PET-OMat-S (machine-learned potential) predicts that As2 Pd1 Pt1 Sr1 (space group #129) has a formation enthalpy of -0.80 eV per atom.
GGA-PBE predicts that Sr4Zr3SnO12 (space group P4/m) has a formation enthalpy of -3.02 eV per atom.
SevenNet-0 (machine-learned potential) gives ordered Ta<sub>1.5</sub>Nb<sub>0.5</sub>O<sub>5</sub> (space group #6) a formation enthalpy of -2.75 eV per atom.
Experimentally, CoSb2 (P21/c) has a formation enthalpy of -54 kJ/mol (298 K). LDA gives monoclinic CoSb2 (space group P21/c) a formation enthalpy of -0.15 eV per atom.
BLYP gives Ir1 O8 Ru2 V1 (space group #6) (remark: doubtful: it includes the strain energy of another functional's geometry) a formation enthalpy of -1.41 eV per atom.
LDA predicts that ordered MoSe<sub>0.75</sub>Te<sub>1.25</sub> (space group #6) has a formation enthalpy of -0.30 eV per atom.
MACE-MPA-0 (machine-learned potential) gives ordered Hf<sub>0.5</sub>Zr<sub>0.5</sub>Se<sub>2</sub> (space group #166) a formation enthalpy of -1.09 eV per atom.
Experimentally, NiS (R3m) has a formation enthalpy of -82 kJ/mol, or -0.425 eV/atom (millerite, 298.15 K). optB86b-vdW predicts that beta-NiS (remark: doubtful: it includes the strain energy of another functional's geometry) has a formation enthalpy of -0.51 eV per atom.
GGA-PBEsol gives Cd3 S1 Se1 Te1 (space group #156) a formation enthalpy of -0.48 eV per atom.
PET-MAD-S 1.6 (machine-learned potential) gives Ge8 S3 Se1 Sn4 Te8 (space group #156) a formation enthalpy of -0.16 eV per atom.
LAK predicts that a sheet of ordered W<sub>0.5</sub>Mo<sub>0.5</sub>O<sub>3</sub> (space group #26) (1L) (remark: doubtful: it includes the strain energy of another functional's geometry) has a formation enthalpy of -2.22 eV per atom.
MACE-MPA-0 (machine-learned potential) predicts that ordered Li<sub>2</sub>Zr<sub>0.5</sub>Ti<sub>0.5</sub>SiO<sub>5</sub> (space group #99) has a formation enthalpy of -2.88 eV per atom.